Computed values

Crystal & Symmetry & Case & experiment & Theory & Remark & Result \\
\hline
Lu2Se3 & Fddd & interstitial H & - & the study of a defect (r²SCAN+rVV10, against HSE06's band edges) & - & defect formation energy for a midgap Fermi level, minimized over the allowed atomic chemical potentials 1.51 eV \\
LaMgSnF & P4/nmm & ion: Mg, by: vacancy & - & the learned potential PET-MAD (on structures that it relaxed and DFT didn't) & - & magnesium vacancy migration energy Em (machine-learning interatomic potential) 0.51 eV \\
AlAs on +0%-strained GaAs (cation first) & - & - & - & r²SCAN & positive if it keeps its carrier in the second material & valence-band offset ΔEv 0.449 eV; CB offset 0.364 eV \\
SnZrO4 & #13 & - & - & DFT-HSE06 & - & calculated band gap Eg 5.29 eV \\
calcite (CaCO3) & - & - & formation enthalpy = -1206.9 kJ/mol (calcite) & r²SCAN+rVV10 & - & heat of formation -2.47 eV per atom \\
K2SiH3Br & #160 & site: K2 & - & r²SCAN+U ΔSCF estimate, scaled to measurement & - & est. lowest Eu(II) 4f-to-5d transition energy in absorption 2.87 eV \\
Pt4BaCs & #216 & - & - & DFT-PBE & - & D_calc 13.28 g/cm3; decomposition energy (negative if stable) 77 meV/atom; cohesive energy (E_coh) 4.51 eV per atom; electronic density of states at the Fermi level N(EF) 0.34 per eV per atom \\
BaTe & Pm-3m & - & BaTe (Fm-3m): formation enthalpy = -269.6 kJ/mol & r²SCAN+rVV10 & - & heat of formation -1.97 eV per atom \\